Simulation summary

unsupported 6-cation-layer (001) slab cleaved from ferroelectric o-HfO2 (Pca21), polar direction [001], 1×2 periodicity, OH⁻/H⁺ adsorbed on the positive/negative surface, 3 of each ion per 52 Å² cell | HSE06 on r2SCAN+rVV10 geometries (remark: not checked against measurements; sensitive to the arrangement of H; the k-mesh can miss a band edge) | IE (positive polar face): 7.96 eV | ionisation potential at the negatively polarised face: 7.17 eV | EA of the positively polarized surface: 2.51 eV | E_vac − E_CBM at the negative polar face: 1.72 eV | theoretical band-gap energy (counting any surface states): 5.5 eV